Computed values

compound, symmetry, case, method, defect formation enthalpy ΔHf [eV]
Zn2CdS3, Cm, "neutral Zn vacancy (site 4 of 4), vs. pure elements, 36 atoms/cell", PET-OMat-S+D3(BJ) (machine-learned potential), 3.88
SnAuSb2, I-42d, "neutral Sb vacancy, vs. pure elements, 32 atoms/cell", r2SCAN meta-GGA, 1.79